Q: What does rev-vdW-DF2 give for CH₃CH₂CH₃ on the Hf/N-terminated (100) surface of HfN (remark: the program warned about an electronic state)?
A: The ΔZPE of adsorption is 0.01 eV, the Bader charge on the adsorbate (net) is -0.09 e, the work function change upon adsorption at one adsorbate per 1.03 nm² is -0.35 eV and the highest adsorbate normal-mode frequency (harmonic approximation) is 2999 1/cm.

Q: What does scalar-relativistic ωB97M-V give for an isolated pair of neutral Ta and Pt atoms (lowest electronic state found, relative to the separate atoms) (remark: not checked against measurements; lacks spin-orbit coupling, which matters here)?
A: The interaction energy ΔE_int at 1.1 Å is 175.9 eV, the interaction energy ΔE_int at 1.2 Å is 107.3 eV, the interaction energy ΔE_int at 1.3 Å is 65.02 eV, the interaction energy ΔE_int at 1.4 Å is 38.64 eV, the interaction energy ΔE_int at 1.5 Å is 21.95 eV and the interaction energy ΔE_int at 1.6 Å is 11.49 eV.

Task: estimate the r2SCAN+rVV10 result for the reaction Si-C + HF → Si-F + H-C of one molecule with one Si-C bond in amorphous SiCN:H with a hydrogen content of 39 at.% (simulation cell Si₃₆N₂₂C₂₈H₅₄) (at one 1.92 Å bond picked for a low transition state, with the attacked Si bonded to 2 N and 2 C, and the leaving C to 1 H and 3 Si at angles of 93°, 102° and 146° to the bond, with the molecule beside it, before it reacts) (remark: the glass is a bond-switching model).
Answer: Bader charge on the attacked Si atom 2.87 e, Bader charge on the leaving C atom -2.12 e, net Bader charge on the reacting molecule's F -0.79 e and Bader charge on the transferred H atom 0.71 e

Q: What does optB88-vdW//rev-vdW-DF2 give for the (010) facet of nickel monosilicide (NiSi) [No. 62] (axes: 5.2 × 3.4 × 5.6 Å) (remark: not checked against measurements)?
A: The surface energy σ is 1.92 J m⁻².

Q: What does r2SCAN+rVV10 give for a zero-bias MIM junction of FE Hf₀.₅Zr₀.₅O₂(111) (Pca2_1) with Ru(0001) on both sides (6 cation planes thick, ordered alloy, hcp Ru strained to fit the film, abrupt single-domain model, polarization counted from cubic fluorite, with 1/2 O removed for each outermost cation at its top interface, polarized toward the top interface, at the interface that the polarization points toward) (remark: not checked against measurements)?
A: The distance between the film's outermost cation plane and the first electrode plane is 2.46 Å, the buckling of the first electrode layer is 0.13 Å, the net charge of the nearer electrode half by Bader partitioning, normalised to interface area is -3.87 e/nm², the mean Bader charge q_Bader of the film's outermost O is -1.28 e and the height of the film's outermost O atom relative to its last cation plane is 0.39 Å.

Task: estimate the DD-r2SCAN + one-dimensional multiphonon theory with HSE06 coupling result for a vacancy of Al in wurtzite AlN [P63mc] (net spin 2 μB at charge -1 and 1 μB at charge -2) (remark: from an extrapolated curve; other routes probably dominate; such values missed their lab check badly, and real capture can be far faster).
Answer: hole capture cross section by direct multiphonon emission at 300 K for the defect in charge state -2 6.8e-24 cm²

Task: estimate the transition-state theory on optB88-vdW//r2SCAN+rVV10 (no better than guessing on published processes) result for the initial uptake of HfCl4 after the inhibitor butanal (100 Pa; a full layer wherever it stays) on NH₂/NH-terminated a-Si₃N₄ (4.3 and 4.3 nm⁻², respectively) versus OH-terminated a-SiO₂ (4.1 nm⁻²) (precursor at 10 Pa) (remark: r2SCAN+rVV10 missed its lab check on sticking probabilities; first steps on ideal surfaces, not a film's selectivity; one patch of a glass that a learned potential made; the slab has a lower form; this approach missed its lab check on selectivity).
Answer: difference in log10 uptake rate between Si₃N₄ and SiO₂ (150 °C, first minus second) 0.0, difference in log10 uptake rate between Si₃N₄ and SiO₂ (250 °C, first minus second) 0.0 and difference in log10 uptake rate between Si₃N₄ and SiO₂ (350 °C, first minus second) 0.1

Q: What does r2SCAN+rVV10//rev-vdW-DF2 give for the dissociation of adsorbed AlCl into adsorbed Al and Cl on W(110) (remark: the same calculation in rev-vdW-DF2 missed its lab check; DFT didn't follow the whole path)?
A: The barrier height from the adsorbed reactant to the transition state is 0.50 eV and the apparent activation barrier, referenced to the gas-phase reactant is -2.89 eV.

Q: What does ωB97M-V without VV10//ωB97X-D3(BJ) give for gaseous Se(NH2)(OiPr) (name: amido(isopropoxo)selenium) (remark: not checked against measurements)?
A: The isotropic static electronic polarizability is 12.1 Å^3.

Q: What does r2SCAN-D4/SMD//B3LYP-D4 give for Si-N bond breaking by OH⁻(aq) in SiCN modeled as a Si(OH)₃-NHCH₃ cluster (3 further explicit waters, etchant at 1 mol/L, associative path) (remark: this method missed its lab check)?
A: The G_rel of the 4th TS (Si–N bond-breaking step, 25 °C, separated reactants as reference) is -15.2 kJ mol⁻¹ and the relative free energy of the product complex (PC) at 25 °C, with the sum of the isolated reactants set to zero is -66.3 kJ mol⁻¹.

Q: What does a mean-field microkinetic model on rev-vdW-DF2 (worse than guessing on published processes) give for thermal ALD of Mo on Mo(110) from Mo(C6H6)2, then N2O (doses: 10 Pa for 2 s then 100 Pa for 10 s, with 5 s purges) (remark: this model missed its lab check; the model has no sink for the precursor's carbon, so any that stays limits growth; saturation is unsure, as dense layers rebuild the surface; no growth of Mo, with solid MoO2 favoured; that may be false, as this functional puts deposition too far uphill; the lack of growth may be false, as a ligand can't leave in the model)?
A: The net growth per cycle (GPC) of Mo at 100 °C is 0.00 atoms/nm², the net growth per cycle (GPC) of Mo at 200 °C is 0.00 atoms/nm² and the net growth per cycle (GPC) of Mo at 300 °C is 0.00 atoms/nm².

Q: What does rev-vdW-DF2 give for an ordered monolayer of the thiol C11H24S (R-SH → RS* + H*, R = undecyl, H* on a surface anion) on adsorbate-free Cu₂O(111) (4.84 molecules per nm², 3 per cell) (remark: this kind of calculation missed its lab check; such tilts were far too large; a non-stoichiometric surface may be more stable; the molecules pull a cation off the surface, and may etch it)?
A: The average tilt of the tails away from the perpendicular to the surface is 33 deg.

Task: estimate the LAK on r2SCAN geometries result for an O atom (neighbours Ga at 1.98 Å (which has 5 O), In at 2.07 Å (4 O), In at 2.08 Å (5 O); 3.18 Å from the defect) at an O vacancy (charge +2; the missing O was bonded to 2 In, 1 Ga and 1 Zn; nearest metals In at 2.3 Å, Zn at 2.5 Å, In at 3.0 Å, Ga at 3.3 Å and Ga at 3.4 Å) in amorphous InGaZnO4 (cooled at 270 K/ps) (remark: such values missed their lab check; a learned potential made the glass; includes a lasting rearrangement of the glass).
Answer: ¹⁷O quadrupole coupling constant (C_Q) 4.97 MHz and electric field gradient asymmetry parameter 0.35

Q: What does r²SCAN give for a free-standing 0.44 nm diameter [100] nanowire of tantalum arsenide (TaAs) [No. 109] (3 atoms per repeat, as TaAs2) (remark: not checked against measurements; the relaxation wasn't fully converged; magnetic here, unlike the bulk, perhaps spuriously)?
A: The excess energy with respect to bulk at 0 K with grey arsenic as the reference for surplus atoms is 1.480 eV/atom and the excess energy per unit nominal surface area at 0 K with grey As as the reference for surplus atoms is 1.50 J m⁻².

Task: estimate the rev-vdW-DF2 with spin-orbit coupling result for a stack of α-In2Se3 (fourfold side down), α-In2Se3 (fourfold side up) and α-In2Se3 (fourfold side down) (bottom to top) in AbBcA BaCcB CaAbC stacking (sites lettered from the bottom, anions in capitals) (remark: not checked against measurements).
Answer: Γ-point valence band edge referenced to the upper vacuum level -6.376 eV, VBM weight on layer 1 from the bottom 59 %, VBM weight on layer 2 from the bottom 41 %, VBM weight on layer 3 from the bottom 0.00 %, Γ-valley conduction band edge Ec relative to the vacuum level on the upper side -6.054 eV and projected weight of the lowest-energy conduction band state on layer 1 from the bottom 18 %

Task: estimate the ωB97M-V/C-PCM//B3LYP-D4 result for the aqueous cleavage of the Sn-O bond of Sn(OH)3-OGa(OH)2(H2O) (a cluster model of an oxide of In, Ga, Zn or Sn, such as IGZO or ITO) by HCl (3 further explicit waters, etchant at 1 mol/L, its parts already together, a path on which the metal first binds the new group) (remark: this method missed its lab check; includes the metal's uptake of water; the metal may hold too few waters; forms with a further bridge, which can be much lower, were left out).
Answer: relative free energy of the product complex (PC) at 25 °C, with the sum of the isolated reactants set to zero -85.0 kJ mol⁻¹